Relaxed structures from a DFT study of an O vacancy near the interface of HfO2/SiO2 on Si(001) (model 2)

They can include metastable forms and reference structures, such as a clean host or a free molecule. Learned potentials proposed many of the starting structures, and made any amorphous part.

A periodic cell (H4Hf33O129Si122, charge +1, net moment 1 μB), relaxed in r2SCAN:
288
Lattice="10.8885 0 0 0 10.8885 0 -0.2638 -0.329 39.0348" pbc="T T T"
O 7.936 7.962 0.172
O 2.726 8.051 0.228
O 2.646 2.552 0.336
Si 9.007 9.152 0.544
Si 7.339 1.609 0.626
Si 1.636 6.879 0.587
Si 8.961 3.418 0.712
Si 6.826 6.857 0.665
Si 3.828 9.172 0.725
Si 1.56 1.409 0.764
Si 3.73 3.69 0.781
Si 10.762 8.007 1.725
Si 5.449 2.507 1.842
Si 8.016 5.219 1.899
Si 10.755 2.522 1.965
Si 2.664 10.705 2.041
Si 8.081 10.74 2.025
Si 2.609 5.295 2.051
Si 5.353 8.014 2.062
Si 9.45 6.621 3.192
Si 4.084 1.189 3.307
Si 1.198 3.932 3.338
Si 6.681 3.899 3.312
Si 1.205 9.319 3.257
Si 9.502 1.129 3.384
Si 4.011 6.613 3.39
Si 6.686 9.416 3.384
Si 2.653 2.561 4.627
Si 8.101 7.988 4.618
Si 8.082 2.536 4.654
Si 5.353 5.236 4.718
Si 10.752 5.302 4.674
Si 2.593 7.99 4.654
Si 10.829 10.66 4.72
Si 5.341 10.738 4.755
Si 1.315 1.178 6.011
Si 9.416 3.911 6.03
Si 1.255 6.634 6.031
Si 6.736 6.629 6.01
Si 3.951 9.346 6.042
Si 6.732 1.207 6.06
Si 3.977 3.898 6.062
Si 9.435 9.322 6.051
Si 10.817 2.541 7.355
Si 5.37 2.558 7.416
Si 2.616 5.28 7.397
Si 8.069 5.273 7.395
Si 5.345 7.976 7.368
Si 10.801 7.977 7.412
Si 2.627 10.715 7.414
Si 8.075 10.709 7.398
Si 4.01 1.18 8.747
Si 9.45 1.194 8.736
Si 1.264 3.905 8.744
Si 6.706 9.33 8.738
Si 6.723 3.933 8.784
Si 3.985 6.636 8.766
Si 9.433 6.618 8.757
Si 1.261 9.349 8.774
Si 2.655 2.557 10.079
Si 8.132 2.583 10.12
Si 5.346 5.285 10.137
Si 10.777 5.25 10.109
Si 2.634 8.006 10.147
Si 8.072 7.978 10.109
Si 5.357 10.694 10.091
Si 10.754 10.689 10.11
Si 1.261 1.186 11.372
Si 6.757 1.169 11.389
Si 4.006 3.894 11.483
Si 1.224 6.619 11.457
Si 6.727 6.637 11.498
Si 9.394 9.332 11.509
Si 4.016 9.375 11.508
Si 9.468 3.939 11.562
Si 0.018 2.522 12.817
Si 5.437 2.494 12.762
Si 2.598 5.27 12.791
Si 8.033 10.739 12.841
Si 2.583 10.772 12.769
Si 8.043 5.291 12.928
Si 10.738 7.942 12.864
Si 5.423 8.038 12.869
Si 9.49 1.179 14.12
Si 3.963 1.255 14.101
Si 4.008 6.627 14.088
Si 1.256 9.359 14.103
Si 6.718 3.81 14.243
Si 1.363 3.859 14.245
Si 6.663 9.484 14.329
Si 9.338 6.689 14.364
Si 4.955 4.903 15.323
Si 3.385 3.125 15.432
Si 10.523 4.93 15.395
Si 2.816 8.169 15.36
Si 10.648 10.539 15.449
Si 8.369 2.653 15.54
Si 4.873 10.544 15.551
Si 8.281 8.464 15.702
O 9.414 3.85 15.92
O 3.87 9.296 15.922
O 9.526 9.476 16.04
H 0.41 0.288 16.628
O 2.112 7.44 16.64
H 5.254 5.253 16.743
O 0.395 5.351 16.76
O 8.042 1.883 16.949
O 5.055 0.396 17.011
O 3.798 2.721 17.007
O 7.571 8.316 17.203
Si 1.177 6.491 17.521
Si 4.648 1.69 17.912
O 0.038 7.425 18.196
Si 7.603 1.458 18.445
O 7.582 10.707 18.543
O 6.081 2.061 18.627
O 2.095 5.652 18.575
Si 7.579 9.096 18.623
O 3.884 7.449 19.116
O 3.585 1.503 19.162
O 4.172 9.973 19.448
O 6.332 8.533 19.535
O 8.873 8.576 19.483
O 8.643 2.039 19.562
Si 10.362 7.925 19.602
Si 3.057 6.197 19.729
Si 4.762 8.551 19.904
Si 3.642 0.354 20.259
O 4.157 5.163 20.268
O 0.574 8.806 20.332
O 10.006 6.602 20.548
O 10.489 3.793 20.608
O 6.772 5.822 20.743
Si 9.651 2.389 20.807
O 2.239 -0.103 20.992
O 10.728 1.139 21.001
O 2.027 6.59 20.955
Si 5.421 5.123 21.27
O 4.586 0.726 21.507
O 4.272 8.376 21.468
Hf 8.265 6.753 21.626
O 5.6 3.574 21.67
Hf 1.965 8.536 21.74
Hf 0.248 5.267 21.813
O 7.006 10.519 21.762
Si 1.014 0.563 21.939
O 8.797 2.441 22.203
O 9.124 8.682 22.267
Si 5.696 0.261 22.538
O 6.832 7.983 22.625
Si 7.709 9.381 22.692
O 0.687 10.043 22.732
O 9.159 5.48 22.76
O 5.088 5.76 22.796
O 1.633 1.631 22.939
O 0.577 7.379 23.006
O -0.017 3.805 23.134
O 2.06 5.039 23.154
O 6.074 1.53 23.497
Hf 5.4 3.582 23.599
Hf 4.931 7.745 23.603
O 2.929 8.221 23.558
O 5.389 10.016 23.695
Hf 9.103 3.354 23.919
Hf 10.386 8.877 24.039
Hf 1.61 3.221 24.15
O 8.104 10.039 24.125
O 3.689 2.831 24.33
O 7.186 4.017 24.296
Hf 1.976 6.578 24.48
O 8.974 7.733 25.002
Hf 6.685 0.397 25.236
O -0.137 2.434 25.228
O 3.845 6.548 25.175
O 8.259 1.884 25.286
O 6.175 7.515 25.272
O 0.691 5.244 25.409
O 0.064 10.275 25.444
O 0.68 7.857 25.649
O 5.216 4.347 25.9
O 9.113 4.503 25.936
Hf 9.991 6.355 26.142
O 5.838 1.919 26.235
O 2.041 3.305 26.186
Hf 9.808 0.86 26.302
Hf 3.932 2.717 26.408
Hf 7.183 3.591 26.399
Hf 7.528 8.568 26.433
O 5.724 10.002 26.431
O 8.216 10.505 26.579
Hf 5.21 6.293 26.722
O 3.268 0.856 27.12
Hf 0.232 3.728 27.055
Hf 1.216 9.466 27.132
O 3.09 8.728 27.304
O 6.871 5.24 27.523
O 8.967 7.56 27.501
O 9.743 2.343 27.71
O 6.261 7.784 27.844
O 0.1 0.097 27.897
O -0.153 5.578 27.9
Hf 4.55 10.051 28.108
O 3.852 6.119 28.22
O 7.278 2.809 28.318
O 3.78 3.359 28.373
O 0.758 8.095 28.509
O 1.097 2.746 28.611
Hf 2.791 1.612 29.002
O 6.467 10.08 29.098
Hf 2.723 7.616 29.223
O 2.363 10.296 29.197
O 4.646 0.85 29.294
Hf 9.937 7.144 29.303
Hf 6.615 1.272 29.539
Hf 10.497 1.392 29.482
Hf 7.187 4.491 29.513
O 8.618 0.742 29.61
O 4.421 8.567 29.643
O 8.867 5.467 29.759
Hf 4.168 4.759 29.905
Hf 6.395 8.121 29.904
O 5.895 5.998 29.957
O 8.546 8.422 30.105
O 5.622 3.182 30.229
O 2.666 5.908 30.456
O 1.596 1.363 30.62
O 10.535 10.52 30.784
O -0.162 6.438 31.003
O 1.872 8.216 31.029
O 10.398 2.781 31.131
Hf 1.663 10.202 31.189
Hf 8.526 10.314 31.242
O 7.822 3.815 31.359
O 7.01 1.111 31.478
Hf 9.681 4.724 31.582
O 6.761 9.233 31.657
O 4.871 4.71 32.078
O 3.391 10.346 32.078
Hf 1.22 2.644 32.179
Hf 1.552 6.526 32.233
Hf 6.117 2.858 32.293
O 0.806 4.571 32.473
O 5.428 7.4 32.504
O 4.673 1.592 32.854
O 1.101 0.63 32.977
Si 4.749 6.005 33.095
Si 6.195 8.722 33.103
O 8.86 10.34 33.202
Si 4.2 0.119 33.298
O 9 5.381 33.277
O 3.198 6.3 33.314
O 0.568 7.572 33.569
O 5.314 9.91 33.756
O 6.553 3.326 34.138
O 7.426 8.402 34.11
O 1.536 2.557 34.408
O 5.629 5.762 34.412
Si 1.667 0.85 34.487
O 3.177 0.332 34.576
Si 8.553 9.521 34.578
Si 9.233 5.141 34.853
O 10.179 3.804 34.992
Si 0.039 7.631 35.085
Si 6.383 4.543 35.172
O 9.927 8.903 35.19
O 10.025 6.361 35.516
Si 0.774 3.544 35.565
O 0.78 0.338 35.708
O 7.859 4.972 35.667
O 1.621 4.876 35.755
O 7.882 10.365 35.798
O 1.338 7.524 36.077
O 5.453 4.258 36.449
Si 1.927 6.152 36.744
O 0.702 2.634 36.887
O 3.543 6.167 36.912
Si 0.207 1.09 37.044
O 9.496 1.05 37.065
Si 8.322 -0.053 37.288
Si 4.671 5.164 37.538
O 7.097 0.653 38.098
O 1.133 5.869 38.138
O 8.97 9.612 38.149
O 0.809 0.423 38.368
H 9.078 3.472 38.36
O 3.914 4.079 38.436
O 5.757 6.021 38.369
H 4.19 9.442 38.551

A periodic cell (H4Hf33O129Si122), relaxed in r2SCAN:
288
Lattice="10.8885 0 0 0 10.8885 0 -0.2638 -0.329 39.0348" pbc="T T T"
O 7.946 7.979 0.183
O 2.736 8.065 0.241
O 2.659 2.57 0.34
Si 9.017 9.171 0.541
Si 7.349 1.623 0.62
Si 1.647 6.889 0.579
Si 1.568 1.42 0.728
Si 8.967 3.434 0.705
Si 6.834 6.874 0.663
Si 3.84 9.186 0.724
Si 3.741 3.708 0.78
Si 10.772 8.019 1.72
Si 5.458 2.52 1.839
Si 10.764 2.53 1.947
Si 8.022 5.233 1.896
Si 2.667 10.723 2.027
Si 8.088 10.755 2.026
Si 2.615 5.309 2.052
Si 5.363 8.029 2.065
Si 9.457 6.635 3.187
Si 1.213 9.334 3.249
Si 4.087 1.202 3.3
Si 1.202 3.94 3.33
Si 6.688 3.913 3.31
Si 9.511 1.145 3.377
Si 4.017 6.627 3.389
Si 6.693 9.431 3.384
Si 2.657 2.573 4.623
Si 8.108 8.001 4.616
Si 8.091 2.55 4.651
Si 5.359 5.249 4.717
Si 10.757 5.311 4.668
Si 2.598 8.005 4.651
Si 10.836 10.674 4.715
Si 5.343 10.752 4.751
Si 1.32 1.19 6.009
Si 9.422 3.925 6.029
Si 1.259 6.646 6.026
Si 6.742 6.642 6.009
Si 9.441 9.336 6.048
Si 3.956 9.359 6.041
Si 6.736 1.221 6.056
Si 3.982 3.91 6.059
Si 5.374 2.57 7.414
Si 10.822 2.553 7.354
Si 2.62 5.292 7.395
Si 8.073 5.286 7.394
Si 5.349 7.989 7.367
Si 10.805 7.988 7.409
Si 2.63 10.727 7.414
Si 8.079 10.721 7.395
Si 4.014 1.192 8.747
Si 9.454 1.206 8.734
Si 1.268 3.918 8.743
Si 6.71 9.342 8.738
Si 6.726 3.945 8.783
Si 3.989 6.648 8.765
Si 9.436 6.631 8.759
Si 1.264 9.36 8.772
Si 2.659 2.569 10.08
Si 8.134 2.595 10.12
Si 5.35 5.296 10.138
Si 10.78 5.262 10.11
Si 2.637 8.017 10.147
Si 8.073 7.99 10.112
Si 5.36 10.705 10.092
Si 10.756 10.698 10.108
Si 1.264 1.194 11.369
Si 6.76 1.181 11.39
Si 4.01 3.906 11.484
Si 1.227 6.63 11.46
Si 6.728 6.648 11.504
Si 9.396 9.344 11.512
Si 4.018 9.384 11.51
Si 9.47 3.951 11.562
Si 2.586 -0.106 12.768
Si 0.018 2.529 12.813
Si 5.439 2.505 12.765
Si 2.6 5.28 12.793
Si 8.034 10.751 12.843
Si 8.048 5.303 12.933
Si 5.42 8.046 12.877
Si 10.74 7.952 12.866
Si 9.489 1.193 14.122
Si 3.966 1.264 14.102
Si 4.002 6.635 14.101
Si 1.259 9.37 14.103
Si 6.721 3.822 14.247
Si 1.367 3.863 14.239
Si 6.664 9.495 14.331
Si 9.344 6.7 14.372
Si 4.955 4.908 15.329
Si 3.384 3.129 15.439
Si 10.536 4.939 15.396
Si 2.806 8.179 15.376
Si 10.649 10.55 15.448
Si 8.372 2.667 15.55
Si 4.873 10.554 15.556
Si 8.278 8.476 15.708
O 9.419 3.866 15.917
O 3.87 9.305 15.917
O 9.529 9.483 16.03
H 0.412 0.301 16.625
O 0.442 5.342 16.74
H 5.258 5.258 16.747
O 2.085 7.473 16.653
O 5.047 0.412 17.007
O 8.043 1.896 16.95
O 3.788 2.724 17.01
O 7.559 8.331 17.193
Si 1.186 6.487 17.543
Si 4.642 1.698 17.926
O 0.018 7.369 18.223
Si 7.601 1.469 18.454
O 7.556 10.72 18.521
O 6.08 2.081 18.616
O 2.134 5.652 18.565
Si 7.578 9.108 18.626
O 3.882 7.468 19.113
O 3.586 1.507 19.171
O 8.901 8.629 19.436
O 4.194 9.99 19.443
O 6.335 8.53 19.527
O 8.645 2.041 19.56
Si 10.347 7.915 19.624
Si 3.07 6.211 19.74
Si 4.765 8.562 19.913
Si 3.638 0.352 20.271
O 4.183 5.192 20.277
O 0.58 8.791 20.32
O 10.466 3.821 20.588
O 9.962 6.609 20.579
Si 9.647 2.413 20.819
O 6.791 5.813 20.794
O 2.022 6.588 20.948
O 2.226 -0.105 20.975
O 10.731 1.167 21.008
Si 5.423 5.133 21.313
O 4.574 0.718 21.524
O 4.27 8.387 21.468
O 5.573 3.582 21.698
Hf 8.268 6.722 21.726
O 6.983 10.49 21.727
Hf 0.254 5.261 21.843
Hf 1.952 8.533 21.76
Si 1.012 0.566 21.942
O 8.777 2.464 22.198
O 9.123 8.66 22.238
Si 5.702 0.247 22.537
O 6.841 7.987 22.669
Si 7.726 9.387 22.673
O 0.671 10.043 22.718
O 9.208 5.462 22.84
O 5.088 5.782 22.823
O 1.663 1.609 22.942
O 0.573 7.389 23.006
O 0.009 3.735 23.084
O 2.049 5.049 23.152
O 6.108 1.517 23.475
Hf 5.417 3.538 23.638
Hf 4.933 7.739 23.647
O 2.929 8.225 23.565
O 5.415 10.014 23.709
Hf 9.129 3.347 23.939
Hf 1.635 3.218 24.144
Hf 10.367 8.899 24.068
O 8.183 10.104 24.053
O 3.693 2.799 24.323
O 7.212 4.009 24.29
Hf 1.961 6.589 24.497
O 8.95 7.759 25.014
Hf 6.713 0.386 25.235
O -0.114 2.434 25.228
O 3.825 6.55 25.192
O 8.281 1.875 25.283
O 6.157 7.51 25.31
O 0.652 5.246 25.371
O 0.098 10.285 25.446
O 0.66 7.855 25.651
O 5.224 4.346 25.874
O 9.108 4.498 25.939
Hf 9.971 6.36 26.143
O 5.851 1.933 26.165
O 2.064 3.359 26.163
Hf 9.82 0.851 26.305
Hf 3.924 2.681 26.43
Hf 7.183 3.597 26.41
Hf 7.481 8.553 26.5
O 5.739 10.012 26.451
O 8.234 10.477 26.546
Hf 5.168 6.26 26.765
Hf 0.238 3.728 27.04
O 3.319 0.871 27.159
Hf 1.23 9.469 27.178
O 3.101 8.716 27.306
O 6.854 5.234 27.539
O 8.942 7.535 27.518
O 9.739 2.345 27.7
O 0.062 0.068 27.906
O -0.147 5.575 27.885
O 6.218 7.76 27.88
Hf 4.535 10.058 28.138
O 3.812 6.094 28.242
O 7.247 2.796 28.314
O 3.838 3.383 28.345
O 1.121 2.701 28.536
O 0.753 8.072 28.517
Hf 2.826 1.699 29.114
O 6.475 10.063 29.104
Hf 2.728 7.601 29.242
O 2.357 10.254 29.186
O 4.652 0.827 29.34
Hf 9.927 7.124 29.314
Hf 10.499 1.391 29.47
Hf 7.157 4.491 29.537
O 8.619 0.73 29.616
Hf 6.617 1.257 29.554
O 4.413 8.565 29.677
O 8.876 5.43 29.751
Hf 6.364 8.073 29.944
Hf 4.072 4.637 29.992
O 5.902 5.99 30.005
O 8.525 8.388 30.117
O 5.645 3.155 30.265
O 2.666 5.929 30.497
O 1.502 1.305 30.562
O 10.513 10.47 30.793
O 10.461 2.846 31.049
O -0.173 6.442 31.021
O 1.859 8.211 31.047
Hf 1.647 10.192 31.177
Hf 8.52 10.286 31.228
O 7.831 3.809 31.384
O 7.025 1.093 31.494
Hf 9.686 4.715 31.582
O 6.75 9.215 31.682
Hf 1.334 2.711 32.067
O 4.871 4.675 32.127
O 3.39 10.373 32.059
Hf 1.552 6.524 32.242
Hf 6.135 2.832 32.314
O 0.8 4.585 32.499
O 5.435 7.37 32.522
O 1.126 0.697 32.924
O 4.729 1.558 32.931
Si 4.744 5.983 33.117
Si 6.186 8.699 33.122
O 8.86 10.322 33.203
Si 4.192 0.094 33.309
O 9.004 5.39 33.289
O 3.196 6.293 33.343
O 0.578 7.599 33.583
O 5.271 9.854 33.782
O 7.415 8.399 34.143
O 6.588 3.325 34.163
Si 1.665 0.892 34.437
O 1.59 2.595 34.392
O 5.621 5.757 34.445
O 3.149 0.309 34.574
Si 8.552 9.518 34.577
Si 9.247 5.148 34.856
O 10.191 3.813 35.007
Si 0.042 7.643 35.09
Si 6.406 4.546 35.18
O 9.917 8.903 35.218
Si 0.803 3.558 35.53
O 10.046 6.362 35.53
O 0.746 0.383 35.65
O 1.641 4.895 35.749
O 7.876 4.989 35.688
O 7.895 10.383 35.801
O 1.342 7.545 36.095
O 5.484 4.26 36.475
Si 1.937 6.167 36.733
O 0.73 2.658 36.87
O 3.554 6.183 36.919
Si 0.22 1.12 37.005
O 9.508 1.078 37.09
Si 8.338 -0.032 37.28
Si 4.686 5.18 37.531
O 7.108 0.665 38.102
O 1.153 5.876 38.14
O 8.98 9.635 38.158
O 0.839 0.444 38.328
H 9.082 3.496 38.356
O 3.931 4.106 38.45
O 5.76 6.048 38.374
H 4.206 9.452 38.551

A periodic cell (H4Hf33O129Si122, charge +2), relaxed in r2SCAN:
288
Lattice="10.8885 0 0 0 10.8885 0 -0.2638 -0.329 39.0348" pbc="T T T"
O 7.963 8.056 0.19
O 2.79 8.177 0.209
O 2.661 2.646 0.306
Si 7.351 1.692 0.645
Si 1.675 7.027 0.559
Si 9.034 9.243 0.575
Si 8.976 3.5 0.726
Si 3.76 3.781 0.729
Si 6.843 6.976 0.72
Si 3.881 9.294 0.749
Si 1.571 1.529 0.809
Si 10.797 8.104 1.736
Si 5.461 2.6 1.835
Si 8.034 5.307 1.907
Si 10.772 2.632 2.003
Si 2.638 5.397 1.996
Si 8.103 10.831 2.045
Si 5.38 8.129 2.11
Si 2.686 10.807 2.054
Si 9.48 6.704 3.193
Si 4.108 1.284 3.315
Si 1.238 4.046 3.332
Si 6.698 3.98 3.314
Si 1.233 9.409 3.268
Si 9.525 1.214 3.401
Si 4.025 6.692 3.383
Si 6.719 9.515 3.419
Si 2.672 2.65 4.627
Si 8.128 8.063 4.628
Si 8.094 2.612 4.661
Si 5.364 5.311 4.716
Si 10.778 5.387 4.679
Si 2.61 8.062 4.656
Si 10.847 10.736 4.732
Si 5.358 10.828 4.77
Si 1.337 1.254 6.011
Si 9.44 3.981 6.025
Si 1.276 6.709 6.04
Si 6.755 6.696 6.007
Si 3.971 9.414 6.042
Si 6.751 1.282 6.074
Si 3.997 3.97 6.068
Si 9.458 9.39 6.062
Si 5.382 2.622 7.424
Si 10.83 2.602 7.354
Si 2.627 5.341 7.401
Si 8.084 5.332 7.39
Si 5.36 8.036 7.366
Si 10.818 8.039 7.42
Si 2.641 10.775 7.412
Si 8.088 10.768 7.403
Si 4.026 1.23 8.747
Si 9.468 1.246 8.736
Si 1.278 3.956 8.744
Si 6.721 9.38 8.739
Si 6.741 3.987 8.785
Si 4.001 6.691 8.764
Si 9.451 6.667 8.754
Si 1.279 9.406 8.777
Si 2.662 2.594 10.077
Si 8.142 2.625 10.12
Si 5.352 5.327 10.132
Si 10.785 5.291 10.109
Si 2.645 8.05 10.146
Si 8.085 8.017 10.101
Si 5.365 10.736 10.091
Si 10.765 10.733 10.11
Si 1.273 1.22 11.376
Si 6.77 1.204 11.387
Si 4.014 3.926 11.476
Si 1.238 6.653 11.453
Si 6.742 6.667 11.482
Si 4.025 9.412 11.509
Si 9.407 9.364 11.502
Si 9.48 3.97 11.562
Si 2.584 -0.094 12.776
Si 0.024 2.546 12.822
Si 5.438 2.52 12.757
Si 2.601 5.289 12.786
Si 5.438 8.059 12.849
Si 8.043 10.762 12.832
Si 8.038 5.308 12.917
Si 10.745 7.965 12.856
Si 9.5 1.187 14.118
Si 3.972 1.273 14.1
Si 4.033 6.635 14.06
Si 1.259 9.371 14.111
Si 6.72 3.824 14.242
Si 1.372 3.877 14.253
Si 9.341 6.696 14.34
Si 6.677 9.493 14.312
Si 4.962 4.919 15.326
Si 2.84 8.165 15.327
Si 3.398 3.135 15.444
Si 10.501 4.927 15.379
Si 8.36 2.643 15.534
Si 4.886 10.54 15.523
Si 10.645 10.542 15.458
Si 8.287 8.457 15.677
O 9.401 3.843 15.922
O 3.882 9.296 15.905
O 9.514 9.481 16.048
H 0.395 0.289 16.646
O 2.181 7.381 16.604
H 5.26 5.282 16.744
O 0.332 5.373 16.758
O 8.025 1.856 16.944
O 5.08 0.371 16.996
O 3.817 2.712 17.022
O 7.579 8.265 17.187
Si 1.19 6.486 17.47
Si 4.649 1.648 17.9
O 0.096 7.505 18.116
Si 7.589 1.396 18.426
O 2.053 5.604 18.539
O 7.6 10.64 18.543
Si 7.574 9.032 18.604
O 6.073 1.995 18.651
O 3.568 1.395 19.127
O 3.96 7.268 19.102
O 4.095 9.824 19.392
Si 10.384 7.856 19.543
O 8.832 8.423 19.503
O 6.333 8.48 19.543
O 8.631 1.952 19.558
Si 3.046 6.066 19.695
Si 4.752 8.437 19.87
Si 3.626 0.234 20.204
O 4.071 4.968 20.262
O 10.048 6.479 20.397
O 0.54 8.735 20.353
O 10.515 3.602 20.654
O 6.662 5.713 20.652
Si 9.655 2.211 20.794
O 10.705 0.938 20.944
O 2.036 6.505 20.923
O 2.247 10.678 20.998
Si 5.357 4.977 21.238
Hf 8.2 6.723 21.347
O 4.61 0.597 21.427
O 4.247 8.283 21.436
O 5.58 3.446 21.683
Hf 1.987 8.419 21.693
Hf 0.153 5.163 21.769
O 7.022 10.439 21.841
Si 0.989 0.418 21.915
O 8.832 2.224 22.214
O 9.07 8.611 22.265
Si 5.649 0.144 22.527
O 9.064 5.472 22.502
O 6.774 7.837 22.528
Si 7.627 9.221 22.725
O 0.701 9.904 22.741
O 5.028 5.63 22.774
O 1.522 1.549 22.907
O 0.564 7.202 22.95
O 2.042 4.858 23.107
O -0.141 3.849 23.269
O 5.979 1.406 23.52
O 2.9 8.053 23.523
Hf 5.34 3.497 23.606
Hf 4.907 7.626 23.561
O 5.295 9.877 23.647
Hf 9.039 3.125 23.929
Hf 10.36 8.65 23.92
Hf 1.534 3.094 24.157
O 7.16 3.857 24.294
O 7.903 9.73 24.251
O 3.636 2.772 24.379
Hf 1.985 6.381 24.409
O 8.986 7.467 24.915
Hf 6.584 0.282 25.245
O 10.68 2.233 25.216
O 3.806 6.466 25.224
O 6.154 7.387 25.224
O 8.193 1.706 25.312
O 0.749 5.062 25.447
O -0.131 10.051 25.393
O 0.674 7.64 25.573
O 5.206 4.272 25.911
O 9.102 4.303 25.941
Hf 10.009 6.131 26.113
O 1.962 3.049 26.209
Hf 9.735 0.692 26.318
O 5.769 1.815 26.264
Hf 7.615 8.437 26.275
Hf 7.144 3.475 26.402
O 5.6 9.887 26.384
Hf 3.888 2.679 26.484
O 8.119 10.387 26.617
Hf 5.231 6.217 26.721
Hf 0.951 9.149 27.001
Hf 0.205 3.517 27.105
O 3.352 0.925 27.426
O 9.139 7.563 27.393
O 6.901 5.158 27.499
O 2.849 9.063 27.543
O 9.765 2.111 27.756
O 6.392 7.706 27.776
O 0.078 -0.19 27.907
O 10.691 5.384 27.901
Hf 4.58 10.177 28.07
O 3.855 6.186 28.234
O 7.237 2.726 28.327
O 3.833 3.488 28.39
O 0.767 7.879 28.533
O 1.11 2.552 28.67
O 6.488 10.118 29.05
Hf 2.743 7.607 29.22
Hf 2.926 1.849 29.341
Hf 9.883 7.068 29.285
O 4.623 0.761 29.542
Hf 10.607 1.119 29.52
Hf 7.15 4.439 29.487
Hf 6.633 1.239 29.641
O 4.407 8.665 29.55
O 8.648 0.692 29.731
O 8.866 5.38 29.717
Hf 6.398 8.119 29.788
O 5.906 5.999 29.968
O 8.495 8.347 30.03
Hf 4.144 4.738 30.065
O 5.617 3.179 30.302
O 1.635 0.8 30.541
O 2.664 5.985 30.551
O 2.871 3.205 30.907
O 10.476 10.302 30.913
O -0.202 6.441 31.039
O 1.909 8.292 30.965
O 10.584 2.636 31.094
O 7.902 3.595 31.212
Hf 8.461 10.259 31.311
Hf 9.741 4.556 31.431
O 6.99 1.043 31.579
O 6.742 9.123 31.645
Hf 1.363 9.972 31.909
Hf 1.394 2.677 32.14
O 4.925 4.764 32.157
Hf 1.525 6.575 32.187
O 3.268 10.337 32.258
Hf 6.176 2.882 32.364
O 0.817 4.557 32.422
O 5.231 7.48 32.616
O 4.684 1.647 32.867
O 8.883 5.147 33.038
Si 6.137 8.734 33.121
O 1.063 0.767 33.164
Si 4.675 6.038 33.178
Si 4.198 0.183 33.346
O 0.88 8.332 33.349
O 8.825 10.342 33.254
O 3.085 6.217 33.35
O 5.358 10.006 33.745
O 7.378 8.404 34.127
O 6.664 3.488 34.167
O 1.625 2.699 34.478
O 5.575 5.854 34.482
Si 1.737 1.023 34.636
Si 9.336 5.243 34.572
O 10.389 6.472 34.578
Si 8.493 9.524 34.623
O 3.237 0.474 34.663
Si 0.216 7.899 34.822
O 10.209 3.928 34.975
Si 6.52 4.741 35.186
O 9.91 8.917 35.182
O 8.013 5.348 35.49
Si 0.785 3.663 35.595
O 0.853 0.446 35.82
O 1.629 4.988 35.772
O 7.848 10.352 35.849
O 1.41 7.62 35.889
O 5.712 4.442 36.54
Si 1.985 6.289 36.69
O 3.602 6.246 36.849
O 0.645 2.761 36.913
O 9.468 1.115 37.002
Si 0.171 1.21 37.103
Si 8.316 0.006 37.314
Si 4.739 5.278 37.546
O 7.1 0.723 38.115
O 1.146 6.107 38.065
O 9.006 9.7 38.174
O 0.73 0.553 38.44
H 9.101 3.54 38.37
O 3.955 4.137 38.355
O 5.707 6.185 38.448
H 4.267 9.573 38.591
